r2SCAN run on Ir₃₇W₆₃ glass (remark: a learned potential made the glass; some cells are partly ordered) finished: harmonic lattice specific heat CV at 500 K = 0.131 J g⁻¹ K⁻¹, harmonic lattice specific heat CV at 600 K = 0.132 J g⁻¹ K⁻¹
r²SCAN+rVV10 run on amorphous Ta71Zr29 oxide (remark: a learned potential made the glass) finished: harmonic lattice specific heat CV at 100 K = 0.137 J g⁻¹ K⁻¹, harmonic lattice specific heat CV at 150 K = 0.203 J g⁻¹ K⁻¹, harmonic lattice specific heat CV at 200 K = 0.255 J g⁻¹ K⁻¹, harmonic lattice specific heat CV at 250 K = 0.293 J g⁻¹ K⁻¹, harmonic lattice specific heat CV at 300 K = 0.322 J g⁻¹ K⁻¹, harmonic lattice specific heat CV at 400 K = 0.361 J g⁻¹ K⁻¹
r²SCAN+rVV10 run on amorphous As₂₉Te₇₁ (remark: a learned potential made the glass) finished: harmonic lattice specific heat CV at 100 K = 0.179 J g⁻¹ K⁻¹, harmonic lattice specific heat CV at 150 K = 0.200 J g⁻¹ K⁻¹, harmonic lattice specific heat CV at 200 K = 0.209 J g⁻¹ K⁻¹, harmonic lattice specific heat CV at 250 K = 0.213 J g⁻¹ K⁻¹, harmonic lattice specific heat CV at 300 K = 0.216 J g⁻¹ K⁻¹, harmonic lattice specific heat CV at 400 K = 0.218 J g⁻¹ K⁻¹
r²SCAN+rVV10 run on amorphous SiO₂-ZnO-Al₂O₃ (24.7 mol% ZnO and 3.1 mol% Al₂O₃, balance SiO₂) (remark: a learned potential made the glass) finished: harmonic lattice specific heat CV at 500 K = 0.846 J g⁻¹ K⁻¹, harmonic lattice specific heat CV at 600 K = 0.896 J g⁻¹ K⁻¹
r²SCAN+rVV10 run on amorphous HfO₂-ZrO₂-Ta₂O₅-Al₂O₃ (27.3 mol% ZrO₂, 8.5 mol% Ta₂O₅ and 5.1 mol% Al₂O₃, balance HfO₂) (remark: a learned potential made the glass) finished: harmonic lattice specific heat CV at 100 K = 0.130 J g⁻¹ K⁻¹, harmonic lattice specific heat CV at 150 K = 0.197 J g⁻¹ K⁻¹, harmonic lattice specific heat CV at 200 K = 0.250 J g⁻¹ K⁻¹, harmonic lattice specific heat CV at 250 K = 0.290 J g⁻¹ K⁻¹, harmonic lattice specific heat CV at 300 K = 0.320 J g⁻¹ K⁻¹, harmonic lattice specific heat CV at 400 K = 0.358 J g⁻¹ K⁻¹
r²SCAN+rVV10 run on amorphous Hf46Si39La15 oxide (remark: a learned potential made the glass) finished: harmonic lattice specific heat CV at 100 K = 0.148 J g⁻¹ K⁻¹, harmonic lattice specific heat CV at 150 K = 0.219 J g⁻¹ K⁻¹, harmonic lattice specific heat CV at 200 K = 0.275 J g⁻¹ K⁻¹, harmonic lattice specific heat CV at 250 K = 0.319 J g⁻¹ K⁻¹, harmonic lattice specific heat CV at 300 K = 0.353 J g⁻¹ K⁻¹, harmonic lattice specific heat CV at 400 K = 0.401 J g⁻¹ K⁻¹
r²SCAN+rVV10 run on amorphous Al54Hf41Ta5 oxide (remark: a learned potential made the glass) finished: harmonic lattice specific heat CV at 100 K = 0.138 J g⁻¹ K⁻¹, harmonic lattice specific heat CV at 150 K = 0.219 J g⁻¹ K⁻¹, harmonic lattice specific heat CV at 200 K = 0.288 J g⁻¹ K⁻¹, harmonic lattice specific heat CV at 250 K = 0.343 J g⁻¹ K⁻¹, harmonic lattice specific heat CV at 300 K = 0.385 J g⁻¹ K⁻¹, harmonic lattice specific heat CV at 400 K = 0.441 J g⁻¹ K⁻¹
r²SCAN+rVV10 run on amorphous B₀.₈C₀.₂ (mass density 1.972 g cm⁻³) (remark: a learned potential made the glass) finished: harmonic lattice specific heat CV at 500 K = 1.67 J g⁻¹ K⁻¹, harmonic lattice specific heat CV at 600 K = 1.81 J g⁻¹ K⁻¹
r²SCAN+rVV10 run on amorphous SnO₂-SiO₂-Ga₂O₃ (30 mol% SiO₂ and 11.1 mol% Ga₂O₃, balance SnO₂) (remark: a learned potential made the glass) finished: harmonic lattice specific heat CV at 100 K = 0.178 J g⁻¹ K⁻¹, harmonic lattice specific heat CV at 150 K = 0.269 J g⁻¹ K⁻¹, harmonic lattice specific heat CV at 200 K = 0.342 J g⁻¹ K⁻¹, harmonic lattice specific heat CV at 250 K = 0.399 J g⁻¹ K⁻¹, harmonic lattice specific heat CV at 300 K = 0.443 J g⁻¹ K⁻¹, harmonic lattice specific heat CV at 400 K = 0.503 J g⁻¹ K⁻¹
r²SCAN+rVV10 run on amorphous Bi₂O₃-Al₂O₃-GeO₂ (29.9 mol% Al₂O₃ and 13.1 mol% GeO₂, balance Bi₂O₃) (remark: a learned potential made the glass) finished: harmonic lattice specific heat CV at 100 K = 0.145 J g⁻¹ K⁻¹, harmonic lattice specific heat CV at 150 K = 0.199 J g⁻¹ K⁻¹, harmonic lattice specific heat CV at 200 K = 0.240 J g⁻¹ K⁻¹, harmonic lattice specific heat CV at 250 K = 0.272 J g⁻¹ K⁻¹, harmonic lattice specific heat CV at 300 K = 0.295 J g⁻¹ K⁻¹, harmonic lattice specific heat CV at 400 K = 0.325 J g⁻¹ K⁻¹
r²SCAN+rVV10 run on amorphous Ge₁₇Sb₃₄Se₄₉ (remark: a learned potential made the glass) finished: harmonic lattice specific heat CV at 100 K = 0.202 J g⁻¹ K⁻¹, harmonic lattice specific heat CV at 150 K = 0.233 J g⁻¹ K⁻¹, harmonic lattice specific heat CV at 200 K = 0.248 J g⁻¹ K⁻¹, harmonic lattice specific heat CV at 250 K = 0.255 J g⁻¹ K⁻¹, harmonic lattice specific heat CV at 300 K = 0.259 J g⁻¹ K⁻¹, harmonic lattice specific heat CV at 400 K = 0.264 J g⁻¹ K⁻¹
r²SCAN+rVV10 run on amorphous Ge29Si18Se53 (remark: a learned potential made the glass) finished: harmonic lattice specific heat CV at 100 K = 0.228 J g⁻¹ K⁻¹, harmonic lattice specific heat CV at 150 K = 0.279 J g⁻¹ K⁻¹, harmonic lattice specific heat CV at 200 K = 0.309 J g⁻¹ K⁻¹, harmonic lattice specific heat CV at 250 K = 0.326 J g⁻¹ K⁻¹, harmonic lattice specific heat CV at 300 K = 0.337 J g⁻¹ K⁻¹, harmonic lattice specific heat CV at 400 K = 0.349 J g⁻¹ K⁻¹
r²SCAN+rVV10 run on amorphous As₁₇Se₁₉Te₆₄ (remark: a learned potential made the glass) finished: harmonic lattice specific heat CV at 500 K = 0.226 J g⁻¹ K⁻¹, harmonic lattice specific heat CV at 600 K = 0.226 J g⁻¹ K⁻¹
r2SCAN run on Fe₄₆Hf₁₆Ni₃₈ glass (remark: a learned potential made the glass) finished: harmonic lattice specific heat CV at 500 K = 0.318 J g⁻¹ K⁻¹, harmonic lattice specific heat CV at 600 K = 0.320 J g⁻¹ K⁻¹
r²SCAN+rVV10 run on amorphous SiO₂-Nb₂O₅-ZrO₂-TiO₂ (17.6 mol% Nb₂O₅, 8.2 mol% ZrO₂ and 5.9 mol% TiO₂, balance SiO₂) (remark: a learned potential made the glass) finished: harmonic lattice specific heat CV at 100 K = 0.227 J g⁻¹ K⁻¹, harmonic lattice specific heat CV at 150 K = 0.348 J g⁻¹ K⁻¹, harmonic lattice specific heat CV at 200 K = 0.446 J g⁻¹ K⁻¹, harmonic lattice specific heat CV at 250 K = 0.524 J g⁻¹ K⁻¹, harmonic lattice specific heat CV at 300 K = 0.588 J g⁻¹ K⁻¹, harmonic lattice specific heat CV at 400 K = 0.680 J g⁻¹ K⁻¹
r²SCAN+rVV10 run on amorphous Hf50Mg28Zr22 oxide (remark: a learned potential made the glass) finished: harmonic lattice specific heat CV at 100 K = 0.139 J g⁻¹ K⁻¹, harmonic lattice specific heat CV at 150 K = 0.216 J g⁻¹ K⁻¹, harmonic lattice specific heat CV at 200 K = 0.278 J g⁻¹ K⁻¹, harmonic lattice specific heat CV at 250 K = 0.323 J g⁻¹ K⁻¹, harmonic lattice specific heat CV at 300 K = 0.357 J g⁻¹ K⁻¹, harmonic lattice specific heat CV at 400 K = 0.398 J g⁻¹ K⁻¹
r²SCAN+rVV10 run on amorphous In₀.₅₇Ga₀.₄₃O₁.₅ (remark: a learned potential made the glass) finished: harmonic lattice specific heat CV at 100 K = 0.178 J g⁻¹ K⁻¹, harmonic lattice specific heat CV at 150 K = 0.260 J g⁻¹ K⁻¹, harmonic lattice specific heat CV at 200 K = 0.323 J g⁻¹ K⁻¹, harmonic lattice specific heat CV at 250 K = 0.369 J g⁻¹ K⁻¹, harmonic lattice specific heat CV at 300 K = 0.403 J g⁻¹ K⁻¹, harmonic lattice specific heat CV at 400 K = 0.446 J g⁻¹ K⁻¹
r2SCAN run on amorphous Fe78Co12P10 (remark: a learned potential made the glass; some cells are partly ordered) finished: harmonic lattice specific heat CV at 100 K = 0.245 J g⁻¹ K⁻¹, harmonic lattice specific heat CV at 150 K = 0.335 J g⁻¹ K⁻¹, harmonic lattice specific heat CV at 200 K = 0.382 J g⁻¹ K⁻¹, harmonic lattice specific heat CV at 250 K = 0.408 J g⁻¹ K⁻¹, harmonic lattice specific heat CV at 300 K = 0.424 J g⁻¹ K⁻¹, harmonic lattice specific heat CV at 400 K = 0.441 J g⁻¹ K⁻¹
r²SCAN+rVV10 run on amorphous Nb₂O₅-HfO₂-Y₂O₃-ZrO₂ (36.4 mol% Nb₂O₅, 15.2 mol% Y₂O₃ and 9.1 mol% ZrO₂, balance HfO₂) (remark: a learned potential made the glass) finished: harmonic lattice specific heat CV at 100 K = 0.167 J g⁻¹ K⁻¹, harmonic lattice specific heat CV at 150 K = 0.250 J g⁻¹ K⁻¹, harmonic lattice specific heat CV at 200 K = 0.314 J g⁻¹ K⁻¹, harmonic lattice specific heat CV at 250 K = 0.362 J g⁻¹ K⁻¹, harmonic lattice specific heat CV at 300 K = 0.397 J g⁻¹ K⁻¹, harmonic lattice specific heat CV at 400 K = 0.443 J g⁻¹ K⁻¹
r²SCAN+rVV10 run on amorphous SiO₂-P₂O₅-CaO-Y₂O₃ (11.4 mol% CaO, 8.6 mol% P₂O₅ and 5.7 mol% Y₂O₃, balance SiO₂) (remark: a learned potential made the glass) finished: harmonic lattice specific heat CV at 500 K = 0.874 J g⁻¹ K⁻¹, harmonic lattice specific heat CV at 600 K = 0.927 J g⁻¹ K⁻¹
r²SCAN+rVV10 run on amorphous Ge₂₃Se₄₇Te₃₀ (remark: a learned potential made the glass) finished: harmonic lattice specific heat CV at 500 K = 0.266 J g⁻¹ K⁻¹, harmonic lattice specific heat CV at 600 K = 0.268 J g⁻¹ K⁻¹
r²SCAN+rVV10 run on amorphous In84Si16 oxide (remark: a learned potential made the glass) finished: harmonic lattice specific heat CV at 500 K = 0.453 J g⁻¹ K⁻¹, harmonic lattice specific heat CV at 600 K = 0.468 J g⁻¹ K⁻¹
r²SCAN+rVV10 run on amorphous Zr₀.₆₇Si₀.₃₃O₂ (remark: a learned potential made the glass) finished: harmonic lattice specific heat CV at 500 K = 0.626 J g⁻¹ K⁻¹, harmonic lattice specific heat CV at 600 K = 0.654 J g⁻¹ K⁻¹
r²SCAN+rVV10 run on amorphous Si₀.₄₄C₀.₅₆ (mass density 2.537 g cm⁻³) (remark: a learned potential made the glass; the glass is under strong stress) finished: harmonic lattice specific heat CV at 100 K = 0.171 J g⁻¹ K⁻¹, harmonic lattice specific heat CV at 150 K = 0.350 J g⁻¹ K⁻¹, harmonic lattice specific heat CV at 200 K = 0.519 J g⁻¹ K⁻¹, harmonic lattice specific heat CV at 250 K = 0.663 J g⁻¹ K⁻¹, harmonic lattice specific heat CV at 300 K = 0.779 J g⁻¹ K⁻¹, harmonic lattice specific heat CV at 400 K = 0.944 J g⁻¹ K⁻¹
r²SCAN+rVV10 run on amorphous Al₀.₈Ca₀.₂OxNy (N/(N+O) = 0.41) (remark: a learned potential made the glass) finished: harmonic lattice specific heat CV at 100 K = 0.233 J g⁻¹ K⁻¹, harmonic lattice specific heat CV at 150 K = 0.401 J g⁻¹ K⁻¹, harmonic lattice specific heat CV at 200 K = 0.548 J g⁻¹ K⁻¹, harmonic lattice specific heat CV at 250 K = 0.667 J g⁻¹ K⁻¹, harmonic lattice specific heat CV at 300 K = 0.760 J g⁻¹ K⁻¹, harmonic lattice specific heat CV at 400 K = 0.887 J g⁻¹ K⁻¹
r²SCAN+rVV10 run on amorphous Al52P27B21 oxide (remark: a learned potential made the glass) finished: harmonic lattice specific heat CV at 500 K = 1.02 J g⁻¹ K⁻¹, harmonic lattice specific heat CV at 600 K = 1.09 J g⁻¹ K⁻¹
r²SCAN+rVV10 run on amorphous Si₀.₅₆Ca₀.₄₄OxNy (N/(N+O) = 0.31) (remark: a learned potential made the glass) finished: harmonic lattice specific heat CV at 500 K = 0.899 J g⁻¹ K⁻¹, harmonic lattice specific heat CV at 600 K = 0.945 J g⁻¹ K⁻¹
r²SCAN+rVV10 run on amorphous Zn67W20Ge13 oxide (remark: a learned potential made the glass) finished: harmonic lattice specific heat CV at 100 K = 0.203 J g⁻¹ K⁻¹, harmonic lattice specific heat CV at 150 K = 0.283 J g⁻¹ K⁻¹, harmonic lattice specific heat CV at 200 K = 0.343 J g⁻¹ K⁻¹, harmonic lattice specific heat CV at 250 K = 0.387 J g⁻¹ K⁻¹, harmonic lattice specific heat CV at 300 K = 0.421 J g⁻¹ K⁻¹, harmonic lattice specific heat CV at 400 K = 0.465 J g⁻¹ K⁻¹
r2SCAN run on Co₁₄Fe₆₂Ni₇P₁₇ glass (remark: a learned potential made the glass; some cells are partly ordered) finished: harmonic lattice specific heat CV at 500 K = 0.459 J g⁻¹ K⁻¹, harmonic lattice specific heat CV at 600 K = 0.464 J g⁻¹ K⁻¹
r²SCAN+rVV10 run on amorphous Si₀.₇₉K₀.₂₁O₁.₆₈₅ (remark: a learned potential made the glass) finished: harmonic lattice specific heat CV at 500 K = 0.935 J g⁻¹ K⁻¹, harmonic lattice specific heat CV at 600 K = 0.992 J g⁻¹ K⁻¹
r²SCAN+rVV10 run on amorphous SiO₂-TiO₂-Al₂O₃ (26.5 mol% TiO₂ and 5.8 mol% Al₂O₃, balance SiO₂) (remark: a learned potential made the glass) finished: harmonic lattice specific heat CV at 100 K = 0.264 J g⁻¹ K⁻¹, harmonic lattice specific heat CV at 150 K = 0.412 J g⁻¹ K⁻¹, harmonic lattice specific heat CV at 200 K = 0.534 J g⁻¹ K⁻¹, harmonic lattice specific heat CV at 250 K = 0.636 J g⁻¹ K⁻¹, harmonic lattice specific heat CV at 300 K = 0.719 J g⁻¹ K⁻¹, harmonic lattice specific heat CV at 400 K = 0.844 J g⁻¹ K⁻¹
r2SCAN run on B₁₆Fe₅₆Si₁₂Ta₁₆ glass (remark: a learned potential made the glass) finished: harmonic lattice specific heat CV at 500 K = 0.361 J g⁻¹ K⁻¹, harmonic lattice specific heat CV at 600 K = 0.367 J g⁻¹ K⁻¹